Simulation summary

Compound & Space group & Case & Theory & Total magnetic moment per atom [Bohr magnetons per atom] \\
\hline
cobalt nickel germanide CoNiGe$_2$ & P4/mmm, tetragonal & - & WC & 0.11 \\
Cr3Ge & Pm-3n & on the lattice of Cr3Si & GGA-PBEsol & 0.00 \\